Calculated properties

rev-vdW-DF2 predicts that the decomposition of surface-bound MoO<sub>2</sub>I<sub>2</sub> to surface-bound MoOI<sub>2</sub> and O on Mo(321) with 7.2 coadsorbed CO per nm² (1.11 nm² surface supercell) (remark: the saddle has no imaginary mode on a rigid slab; the surface itself rearranges; the layer rearranges into a higher form than its reference, and a lower one may exist) has a d<sub>TS</sub>(Mo-O), breaking bond of 2.58 Å, a net charge on the adsorbate at the saddle point (Bader partitioning) of -1.86 e and a zero-point energy contribution to the forward activation barrier of -0.01 eV.